DFT results

Within r²SCAN, NaCaRh4Ge4 (space group P4/mmm) is found to have a number of electrons in occupied 4d states per Rh atom of 8.4, an occupied Rh 4d band centre relative to EF of -2.87 eV, a number of electrons in occupied 4s states per Ge atom of 1.5, an occupied Ge 4s band centre relative to EF of -9.15 eV, a number of electrons in occupied 4p states per Ge atom of 2.9 and an occupied Ge 4p band centre relative to EF of -3.59 eV.
Within r2SCAN+U+rVV10, C2H6CoO6 (space group P2_1/c, no. 14) is found to have a largest on-site spin moment (sphere-integrated) of 2.63 Bohr magnetons, an avg. spin splitting (VBM − 1 eV to VBM) of 0.009 eV, a mean spin splitting ⟨ΔEs⟩ of the empty bands (lowest 1 eV) of 0.005 eV and an energy of the lowest competing magnetic order relative to the lowest altermagnetic order of 0.1 meV per magnetic atom.
Within HSE, CsF4O10P3Ti2 (space group P2/c, no. 13) is found to have a theoretical bandgap energy of 4.66 eV.
Within r²SCAN, AuSiY2 (space group P2_1/m, no. 11) is found to have a real relative permittivity (n² − k²) at 633 nm of 1.8 and an imaginary part of the dielectric constant at a wavelength of 633 nm of 16.
Within r²SCAN, B2Rh5SbSc2 (space group P4/mbm, no. 127) is found to have a reflectance at 450 nm of 46 %, a reflectance at 550 nm of 49 %, a reflectance at 633 nm of 48 % and a reflectance at 650 nm of 49 %.
V3W2 (space group C2/m, no. 12) was studied in r²SCAN, where its volume-normalized absorption cross section of a small nanosphere in water (400–700 nm) equals 11 μm²/μm³ and its volume-normalized absorption cross section of a small nanosphere in water (700–1350 nm) equals 4.8 μm²/μm³.
CrNi2Ir (space group P4/mmm) was studied in r²SCAN, where its first-neighbor distance r(Cr–Ir) equals 2.56 Å and its dNN(Ni–Ni) equals 2.56 Å.
ZrCoAs (space group F-43m) was studied in r²SCAN, where its conduction-band density-of-states effective mass equals 6.2 mₑ, its conduction-band effective DOS at 300 K equals 3.9e+20 cm^-3, its energy separation between the two lowest conduction bands equals 0.85 eV, its hole eff. mass equals 1.3 mₑ, its DOS effective mass m*_DOS (holes) equals 5.2 mₑ and its valence band effective density of states Nv at 300 K equals 3e+20 cm^-3.
Ag3AuIn (space group Pnma, no. 62) was studied in r²SCAN, where its free-carrier plasma frequency equals 6.42 eV, its RMS Fermi velocity equals 9.75 ×10⁵ m/s, its figure of merit ρ0λ equals 12.2 ×10⁻¹⁶ Ω m², its smallest intraband plasma frequency equals 5.27 eV, its maximum Drude plasma frequency equals 7.31 eV and its ρ × λ (best axis) equals 9.83 ×10⁻¹⁶ Ω m².
GePd2 (space group I4/mmm, no. 139) was studied in r²SCAN (remark: metallic, and in good metals electrons carry most of the heat), where its κe (Wiedemann–Franz, 300 K) equals 100 W/(m K), its bulk-to-shear modulus ratio equals 3.88, its vl equals 4.63 km/s, its speed of sound (transverse waves) equals 2.03 km/s, its mean sound velocity vm equals 2.29 km/s, its ΘD equals 268 K and its amorphous limit of the lattice thermal conductivity equals 0.75 W/(m K).
Within r²SCAN, AgPd3Pt (space group C2/m, no. 12) is found to have an electronic density of states at the Fermi level N(EF) of 1.09 per eV per atom.
Within r2SCAN+rVV10, La5As4Se (space group I4/mmm) is found to have an elastic constant C11 of 128 GPa, an elastic constant C12 of 66.6 GPa, an elastic constant C13 of 24.2 GPa, an elastic constant C33 of 172 GPa, an elastic constant C44 of 30.2 GPa and an elastic constant C66 of 74.3 GPa.
Within HSE, C12H8Cl2CuN4 (space group P2_1/c, no. 14) is found to have a theoretical Eg (direct) of 3.41 eV.
BaIn12Ir6 (space group R-3m, no. 166) was studied in r²SCAN, where its Ba-5d N(EF) per eV per Ba atom equals 0.30, its Ir-5d N(EF) per eV per Ir atom equals 0.36, its In-5s N(EF) per eV per In atom equals 0.047 and its In-5p N(EF) per eV per In atom equals 0.25.
LaCuAuGa2 (space group Imm2) was studied in r²SCAN, where its atomic volume equals 19.7 A^3/atom.
F5K3NpO2 (space group I4_1/a, no. 88) was studied in r2SCAN shifted to the HSE06 gap, where its n(0) equals 1.54, its ε∞ equals 2.37, its refractive index n (λ = 589 nm) equals 1.55, its Δn(λ → ∞) equals 0.063, its Δn(589 nm) equals 0.064 and its V-number equals 58.
CdCl6Zn2 (space group C2/c, no. 15) was studied in HSE, where its theoretical Eg (direct) equals 5.19 eV and its bandgap calculated with spin–orbit coupling (SOC) equals 5.12 eV.
C9H14O5 (space group P2_1, no. 4) was studied in r2SCAN+rVV10 shifted to the HSE06 gap, where its real part of the refractive index for E ∥ b at 589 nm equals 1.56, its n(589 nm, E ⊥ ab) equals 1.56 and its real part of the refractive index for E ∥ a at 589 nm equals 1.59.
Within r²SCAN, Mo2Ru3V4 (space group P-3m1, no. 164) is found to have an atomic volume of 13.8 A^3/atom.
BiNi2Te2 (space group R-3m, no. 166) was studied in r2SCAN+rVV10, where its ⟨q_Bader⟩(Bi) equals 0.28 e, its ⟨q_Bader⟩(Ni) equals -0.08 e and its ⟨q_Bader⟩(Te) equals -0.06 e.
Within r²SCAN, IrS8Ti4 (space group C2/m, no. 12) is found to have a reflectance at 450 nm of 34 %, a reflectance at 550 nm of 34 %, a reflectance at 633 nm of 37 % and a reflectance at 650 nm of 38 %.
RbNaNbCl6 (space group P-31c) was studied in r2SCAN+rVV10, where its magnetic moment on the niobium atom equals 0.64 Bohr magnetons.
Ti2NbAl5 (space group I4/mmm) was studied in r²SCAN, where its mean imaginary part of the interband dielectric function from 800 to 2500 nm equals 28.
Sc2Ti2O7 (space group C2/m) was studied in r²SCAN, where its bulk elastic modulus equals 147 GPa.